DFT results

Sr2Cu2ZrS5 (C2/m) | r2SCAN + SOC (remark: The undoped crystal's own electrons and holes change the coefficient by 10 μV/K or more up to 10¹⁸ per cm³ at 300 K, up to 10¹⁹ at 600 K and up to 10²⁰ at 900 K, and the second set's often at heavier doping and lower temperature too. Those values, of which some even have their sign reversed, hang on the gap, and on giving electrons and holes the same relaxation time. r2SCAN usually makes a gap too narrow. HSE06 gives these bands a gap of 0.91 eV) | intrinsic carrier concentration n_i at T = 300 K: 7.4e+16 per cm³ | intrinsic carrier concentration n_i at T = 600 K: 4.5e+18 per cm³ | intrinsic carrier concentration n_i at T = 900 K: 2.6e+19 per cm³
BiTeCl (bismuth tellurochloride) (P6₃mc) | r2SCAN + SOC (remark: The undoped crystal's own electrons and holes change the coefficient by 10 μV/K or more up to 10¹⁸ per cm³ at 600 K and up to 10¹⁹ at 900 K, and the second set's often at heavier doping and lower temperature too. Those values, of which some even have their sign reversed, hang on the gap, and on giving electrons and holes the same relaxation time. r2SCAN usually makes a gap too narrow. HSE06 gives these bands a gap of 0.78 eV) | intrinsic carrier concentration n_i at T = 300 K: 5.9e+13 per cm³ | intrinsic carrier concentration n_i at T = 600 K: 6e+16 per cm³ | intrinsic carrier concentration n_i at T = 900 K: 9e+17 per cm³
GdFeO3-type barium zirconium sulfide | HSE06 + SOC | intrinsic carrier concentration n_i at T = 900 K: 3.5e+15 per cm³
AgZnGaTe₃ (Cm) | HSE06 + SOC | intrinsic carrier concentration n_i at T = 600 K: 3.9e+15 per cm³ | intrinsic carrier concentration n_i at T = 900 K: 1.6e+17 per cm³
CaGeSe2 (Pm) | r2SCAN + SOC (remark: The undoped crystal's own electrons and holes change the coefficient by 10 μV/K or more up to 10¹⁸ per cm³ at 900 K, and the second set's often at heavier doping and lower temperature too. Those values hang on the gap, and on giving electrons and holes the same relaxation time. r2SCAN usually makes a gap too narrow. HSE06 gives these bands a gap of 1.05 eV) | intrinsic carrier concentration n_i at T = 600 K: 4.9e+15 per cm³ | intrinsic carrier concentration n_i at T = 900 K: 1.8e+17 per cm³
BiCuOSe (bismuth copper oxyselenide) (P4/nmm) | r2SCAN + SOC (remark: The undoped crystal's own electrons and holes change the coefficient by 10 μV/K or more up to 10¹⁸ per cm³ at 300 K, up to 10²⁰ at 600 K and up to 10²⁰ at 900 K, and the second set's often at heavier doping and lower temperature too. Those values, of which some even have their sign reversed, hang on the gap, and on giving electrons and holes the same relaxation time. r2SCAN usually makes a gap too narrow. HSE06 gives these bands a gap of 0.72 eV) | intrinsic carrier concentration n_i at T = 300 K: 2.4e+17 per cm³ | intrinsic carrier concentration n_i at T = 600 K: 7.8e+18 per cm³ | intrinsic carrier concentration n_i at T = 900 K: 3.5e+19 per cm³
Ba₂SrCaTe₄ (P2/m) | HSE06 + SOC | intrinsic carrier concentration n_i at T = 900 K: 3.3e+14 per cm³
DyCuPb (P6₃mc) | r2SCAN + SOC (remark: The undoped crystal's own electrons and holes change the coefficient by 10 μV/K or more up to 10²⁰ per cm³ at 300 K, up to 10²⁰ at 600 K and up to 10²¹ at 900 K, and the second set's often at heavier doping and lower temperature too. Those values, of which some even have their sign reversed, hang on the overlap, and on giving electrons and holes the same relaxation time. r2SCAN can close a real gap. In the DFT code and without spin-orbit coupling, HSE06 gives these bands no gap) | intrinsic carrier concentration n_i at T = 300 K: 4.1e+20 per cm³ | intrinsic carrier concentration n_i at T = 600 K: 4.3e+20 per cm³ | intrinsic carrier concentration n_i at T = 900 K: 4.9e+20 per cm³
HfZr2Se6 (P-3m1) | r2SCAN + SOC (remark: The undoped crystal's own electrons and holes change the coefficient by 10 μV/K or more up to 10¹⁸ per cm³ at 600 K and up to 10¹⁹ at 900 K, and the second set's often at heavier doping and lower temperature too. Those values hang on the gap, and on giving electrons and holes the same relaxation time. r2SCAN usually makes a gap too narrow. HSE06 gives these bands a gap of 0.82 eV) | intrinsic carrier concentration n_i at T = 300 K: 2e+15 per cm³ | intrinsic carrier concentration n_i at T = 600 K: 8.4e+17 per cm³ | intrinsic carrier concentration n_i at T = 900 K: 8.4e+18 per cm³
IrSbAs (P2₁/c) | r2SCAN + SOC (remark: The undoped crystal's own electrons and holes change the coefficient by 10 μV/K or more up to 10¹⁸ per cm³ at 900 K, and the second set's often at heavier doping and lower temperature too. Those values hang on the gap, and on giving electrons and holes the same relaxation time. r2SCAN usually makes a gap too narrow. HSE06 gives these bands a gap of 1.22 eV) | intrinsic carrier concentration n_i at T = 600 K: 1.8e+16 per cm³ | intrinsic carrier concentration n_i at T = 900 K: 9.3e+17 per cm³
W2MoS6 (P3m1) | r2SCAN + SOC (remark: The undoped crystal's own electrons and holes change the coefficient by 10 μV/K or more up to 10¹⁸ per cm³ at 900 K, and the second set's often at heavier doping and lower temperature too. Those values hang on the gap, and on giving electrons and holes the same relaxation time. r2SCAN usually makes a gap too narrow. HSE06 gives these bands a gap of 1.35 eV) | intrinsic carrier concentration n_i at T = 600 K: 5.5e+15 per cm³ | intrinsic carrier concentration n_i at T = 900 K: 2.7e+17 per cm³
Cu₂Al₂Te₃S (C2) | r2SCAN + SOC | intrinsic carrier concentration n_i at T = 900 K: 7.1e+15 per cm³
Sr₃Ga₂As₄ (C2/c) | HSE06 + SOC | intrinsic carrier concentration n_i at T = 900 K: 1.5e+16 per cm³
AgAuIn₂O₄ (P-6m2) | r2SCAN + SOC (remark: The undoped crystal's own electrons and holes change the coefficient by 10 μV/K or more up to 10²⁰ per cm³ at 300 K, up to 10²¹ at 600 K and up to 10²¹ at 900 K, and the second set's often at heavier doping and lower temperature too. Those values hang on the overlap, and on giving electrons and holes the same relaxation time. r2SCAN can close a real gap. HSE06 gives these bands a gap of 0.59 eV) | intrinsic carrier concentration n_i at T = 300 K: 6.1e+19 per cm³ | intrinsic carrier concentration n_i at T = 600 K: 1.1e+20 per cm³ | intrinsic carrier concentration n_i at T = 900 K: 1.7e+20 per cm³
ScIr₃Si₇ (R-3c) | r2SCAN + SOC (remark: The undoped crystal's own electrons and holes change the coefficient by 10 μV/K or more up to 10²⁰ per cm³ at 300 K, up to 10²⁰ at 600 K and up to 10²⁰ at 900 K, and the second set's often at heavier doping and lower temperature too. Those values, of which some even have their sign reversed, hang on the overlap, and on giving electrons and holes the same relaxation time. HSE06 gives these bands no gap) | intrinsic carrier concentration n_i at T = 300 K: 8.8e+19 per cm³ | intrinsic carrier concentration n_i at T = 600 K: 1.2e+20 per cm³ | intrinsic carrier concentration n_i at T = 900 K: 1.9e+20 per cm³
chalcopyrite BeSnAs₂ (I-42d) | HSE06 + SOC | intrinsic carrier concentration n_i at T = 600 K: 2.3e+14 per cm³ | intrinsic carrier concentration n_i at T = 900 K: 2.8e+16 per cm³
Bi2MgSe4 (R-3m) | HSE06 + SOC | intrinsic carrier concentration n_i at T = 300 K: 1.6e+14 per cm³ | intrinsic carrier concentration n_i at T = 600 K: 8.5e+16 per cm³ | intrinsic carrier concentration n_i at T = 900 K: 1e+18 per cm³
K3BAs2 (C2/c) | r2SCAN + SOC | intrinsic carrier concentration n_i at T = 900 K: 2.7e+15 per cm³
Y2MgGe2 (P4/mbm) | r2SCAN + SOC (remark: The undoped crystal's own electrons and holes change the coefficient by 10 μV/K or more up to 10²¹ per cm³ at 300 K, up to 10²¹ at 600 K and up to 10²¹ at 900 K, and the second set's often at heavier doping and lower temperature too. Those values hang on the overlap, and on giving electrons and holes the same relaxation time. r2SCAN can close a real gap. HSE06 gives these bands no gap) | intrinsic carrier concentration n_i at T = 300 K: 9.7e+20 per cm³ | intrinsic carrier concentration n_i at T = 600 K: 1e+21 per cm³ | intrinsic carrier concentration n_i at T = 900 K: 1.1e+21 per cm³
ZrSnTe (P4/nmm) | r2SCAN + SOC (remark: The undoped crystal's own electrons and holes change the coefficient by 10 μV/K or more up to 10²⁰ per cm³ at 300 K, up to 10²¹ at 600 K and up to 10²¹ at 900 K, and the second set's often at heavier doping and lower temperature too. Those values hang on the overlap, and on giving electrons and holes the same relaxation time. r2SCAN can close a real gap. HSE06 gives these bands no gap) | intrinsic carrier concentration n_i at T = 300 K: 2.1e+20 per cm³ | intrinsic carrier concentration n_i at T = 600 K: 3.5e+20 per cm³ | intrinsic carrier concentration n_i at T = 900 K: 5.2e+20 per cm³
MoS₂ (molybdenum disulphide) (P-6m2) | r2SCAN + SOC | intrinsic carrier concentration n_i at T = 900 K: 5.9e+16 per cm³
K₅AuP₂ (P6₃/mmc) | r2SCAN + SOC (remark: The undoped crystal's own electrons and holes change the coefficient by 10 μV/K or more up to 10¹⁸ per cm³ at 600 K and up to 10¹⁹ at 900 K, and the second set's often at heavier doping and lower temperature too. Those values, of which some even have their sign reversed, hang on the gap, and on giving electrons and holes the same relaxation time. r2SCAN usually makes a gap too narrow. HSE06 gives these bands a gap of 1.23 eV) | intrinsic carrier concentration n_i at T = 600 K: 2.9e+16 per cm³ | intrinsic carrier concentration n_i at T = 900 K: 9e+17 per cm³
BiCuO₂ (P2₁/m) | HSE06 + SOC | intrinsic carrier concentration n_i at T = 900 K: 3.2e+15 per cm³
In₂GeSe₄ (C2/m) | r2SCAN + SOC (remark: The undoped crystal's own electrons and holes change the coefficient by 10 μV/K or more up to 10¹⁹ per cm³ at 600 K and up to 10²⁰ at 900 K, and the second set's often at heavier doping and lower temperature too. Those values, of which some even have their sign reversed, hang on the gap, and on giving electrons and holes the same relaxation time. r2SCAN usually makes a gap too narrow. HSE06 gives these bands a gap of 0.56 eV) | intrinsic carrier concentration n_i at T = 300 K: 6.1e+16 per cm³ | intrinsic carrier concentration n_i at T = 600 K: 3.5e+18 per cm³ | intrinsic carrier concentration n_i at T = 900 K: 1.9e+19 per cm³
InO (I4/mmm) | r2SCAN + SOC | intrinsic carrier concentration n_i at T = 600 K: 7.9e+14 per cm³ | intrinsic carrier concentration n_i at T = 900 K: 4.9e+16 per cm³
IrAsS (Pca2₁) | r2SCAN + SOC | intrinsic carrier concentration n_i at T = 900 K: 9.5e+15 per cm³
CdO (cadmium oxide) (P3m1) | HSE06 + SOC | intrinsic carrier concentration n_i at T = 600 K: 1.6e+15 per cm³ | intrinsic carrier concentration n_i at T = 900 K: 9.3e+16 per cm³
BaAg₂SnS₄ (I222) | HSE06 + SOC | intrinsic carrier concentration n_i at T = 900 K: 4.7e+15 per cm³
ZrSiSe (P4/nmm) | r2SCAN + SOC (remark: The undoped crystal's own electrons and holes change the coefficient by 10 μV/K or more up to 10²⁰ per cm³ at 300 K, up to 10²⁰ at 600 K and up to 10²¹ at 900 K, and the second set's often at heavier doping and lower temperature too. Those values hang on the overlap, and on giving electrons and holes the same relaxation time. r2SCAN can close a real gap. HSE06 gives these bands no gap) | intrinsic carrier concentration n_i at T = 300 K: 1.1e+20 per cm³ | intrinsic carrier concentration n_i at T = 600 K: 1.9e+20 per cm³ | intrinsic carrier concentration n_i at T = 900 K: 3.2e+20 per cm³
Hf2Ni2AlSb (I-42d) | HSE06 + SOC | intrinsic carrier concentration n_i at T = 300 K: 2.8e+14 per cm³ | intrinsic carrier concentration n_i at T = 600 K: 4e+17 per cm³ | intrinsic carrier concentration n_i at T = 900 K: 6.4e+18 per cm³
Ti2InC (P63/mmc) | r2SCAN + SOC (remark: The undoped crystal's own electrons and holes change the coefficient by 10 μV/K or more up to 10²¹ per cm³ at 300 K, up to 10²¹ at 600 K and up to 10²¹ at 900 K, and the second set's often at heavier doping and lower temperature too. Those values hang on the overlap, and on giving electrons and holes the same relaxation time. r2SCAN can close a real gap. HSE06 gives these bands no gap) | intrinsic carrier concentration n_i at T = 300 K: 9.9e+21 per cm³ | intrinsic carrier concentration n_i at T = 600 K: 9.9e+21 per cm³ | intrinsic carrier concentration n_i at T = 900 K: 1e+22 per cm³
ZnAlAsS (R3m) | r2SCAN + SOC | intrinsic carrier concentration n_i at T = 900 K: 5.4e+14 per cm³